DFT results

[hybrid DFT (HSE06)] CsAl(NH2)4 (P4/n, No. 85), (101) surface plane, H (out of 3 H) termination above 2 H (out of NH2), N, N (out of NH2), 2 H (out of 3 H) and H, from the bulk band edges: ionization potential (IP) = 5.21 eV
[hybrid DFT (HSE06)] CuC4N2H4Cl2 (C2/m, No. 12), (20-1) surface plane, 2 H termination above 2 C, from the bulk band edges: ionization potential (IP) = 7.02 eV
[DFT (r2SCAN)] Zr3SnO8 (P-43m, No. 215), (111) surface plane, 3 O termination above O, from the bulk band edges: ionization potential (IP) = 7.27 eV
[hybrid DFT (HSE06)] C40H26K2O8 (C2/c, No. 15), (100) surface plane, a half layer of KH termination above O, from the bulk band edges: ionization potential (IP) = 4.73 eV
[hybrid DFT (HSE06)] Ba3CdTa2O9 (P-3m1), (10-10) surface, ending in half a plane of BaCdO over 2 O, from the bulk band edges: ionization potential (IP) = 5.82 eV
[hybrid DFT (HSE06)] CuBS2 (P21, No. 4), (10-1) surface plane, Cu termination above S, from the bulk band edges: ionization potential (IP) = 6.06 eV
[hybrid DFT (HSE06)] CuSnF6 (P-1, No. 2), (032) surface plane, 3 F termination above CuSn, from the bulk band edges: ionization potential (IP) = 10.34 eV
[r2SCAN+rVV10] MgCd4S5 (R3m, No. 160), (11-20) surface plane, MgCd4S5 termination above MgCd4S5, from the bulk band edges: ionization potential (IP) = 6.20 eV
[hybrid DFT (HSE06)] MgMnSe2 (P-4m2, No. 115), (100) surface plane, MnSe termination above MgSe, from the bulk band edges: ionization potential (IP) = 6.78 eV
[r2SCAN+rVV10] KAlTe2 (I4/mcm, No. 140), (100) surface plane, Te termination above KAl, from the bulk band edges: ionization potential (IP) = 5.65 eV
[hybrid DFT (HSE06)] K2S3 (Cmc21, No. 36), (110) surface plane, K termination above S and S, from the bulk band edges: ionization potential (IP) = 4.47 eV
[DFT (r2SCAN)] YAlS3 (Pnma, No. 62), (121) surface plane, 3 S termination above S, from the bulk band edges: ionization potential (IP) = 6.79 eV
[hybrid DFT (HSE06)] Ca3MnFe2O8 (P21, No. 4), (100) surface plane, a half layer of O termination above O, from the bulk band edges: ionization potential (IP) = 6.76 eV
[DFT (r2SCAN)] BeGeAs2 (I-42d, No. 122), (101) surface plane, a half layer of As termination above Be, from the bulk band edges: ionization potential (IP) = 4.71 eV
[DFT (r2SCAN)] In2O(PO4) (P-1, No. 2), (001) surface plane, O termination above In and In, from the bulk band edges: ionization potential (IP) = 5.85 eV
[hybrid DFT (HSE06)] Sr2InTaO6 (C2/m, No. 12), (11-1) surface plane, O termination above InTaO2, from the bulk band edges: ionization potential (IP) = 6.85 eV
[hybrid DFT (HSE06)] BaSb2F8 (C2/m, No. 12), (100) surface plane, F termination above Sb, from the bulk band edges: ionization potential (IP) = 8.28 eV
[hybrid DFT (HSE06)] C14H18O12S2Zn (P-1), (010) surface, ending in H (out of H3O) over O, H, H2O (out of H3O) and H, from the bulk band edges: ionization potential (IP) = 5.84 eV
[hybrid DFT (HSE06)] C8H4O4Sn (C2), (10-1) surface, ending in O over HO, from the bulk band edges: ionization potential (IP) = 6.86 eV
[DFT (r2SCAN)] Cd2OS (Cm, No. 8), (30-1) surface plane, OS (out of CdO2S2) termination above 2 Cd, from the bulk band edges: ionization potential (IP) = 6.08 eV
[hybrid DFT (HSE06)] Ba2GdNbO6 (I4/m), (001) surface, ending in GdNbO4 over O, from the bulk band edges: ionization potential (IP) = 6.08 eV
[DFT (r2SCAN)] La(SO4)Cl (P21/c, No. 14), (100) surface plane, O termination above SO, from the bulk band edges: ionization potential (IP) = 8.76 eV
[r2SCAN+rVV10] Sn5TeSe4 (I4, No. 79), (110) surface plane, a half layer of SnTe termination above SnSe, from the bulk band edges: ionization potential (IP) = 4.42 eV
[r2SCAN+U] manganosite (MnO), (210) surface plane, MnO termination above MnO, from the bulk band edges: ionization potential (IP) = 4.38 eV